GGA-PBEsol gives the magnesium cadmium mercury telluride Mg₂CdHgTe₄ (Cm) (under biaxial strain of +1.5% in the (001) plane) a volume of 34.3 Å³ per atom.